When LaSbO₄ (C2/c) is calculated with HISS, the calculated smallest direct gap is 5.428 eV.
We ran HSE06 hybrid DFT on Na₂LaScSeS₃ (Pm) (biaxial ε∥ = +2%, (010) plane) and found that its calculated smallest direct gap is 2.837 eV, its energy relative to the unstrained cell is 5.241 meV/atom and its mean in-plane stress, positive in tension is 1.722 GPa.
We ran r2SCAN meta-GGA on In₃GaAlP₅ (Cm) and found that its calculated smallest direct gap is 1.599 eV.
We ran DD-r2SCANH on Li₂BaSiO₄ (I4̄2m) and found that its calculated smallest direct gap is 8.320 eV.
We ran SCAN on S (Cmme) (at p = 4 GPa) and found that its calculated smallest direct gap is 0.903 eV.
When LaYO3 (P21/m) is calculated with r2SCAN meta-GGA, the calculated smallest direct gap is 3.247 eV.
When LuScTe₂BrCl (Pmm2) (biaxial ε∥ = +3%, (001) plane) is calculated with HSE06+D3, the calculated smallest direct gap is 2.028 eV, the energy relative to the unstrained cell is 16.33 meV/atom and the mean in-plane stress, positive in tension is 2.528 GPa.
We ran HSE06 hybrid DFT on Pb₅S₂Se₃ (I4/mmm) (biaxial ε∥ = -1.5%, (001) plane) and found that its calculated smallest direct gap is 0.648 eV, its energy relative to the unstrained cell is 5.930 meV/atom and its mean in-plane stress, positive in tension is -2.335 GPa.